a calculation of the electrons' pair interaction (RPA screening on LDA's bands, with Morel-Anderson retardation) predicts that Zr2TiN3 in Immm has a renormalised Coulomb pseudopotential (phonon energy 25 meV) of 0.11. a calculation of the electrons' pair interaction (RPA screening on LDA's bands, with Morel-Anderson retardation) gives N1 Ti1 V2 in P4/nmm, no. 129 a renormalised Coulomb pseudopotential (phonon energy 25 meV) of 0.10. a calculation of the electrons' pair interaction (RPA screening on LDA's bands, with Morel-Anderson retardation) predicts that Sc3AsTe2 in R-3m has a renormalised Coulomb pseudopotential (phonon energy 25 meV) of 0.14.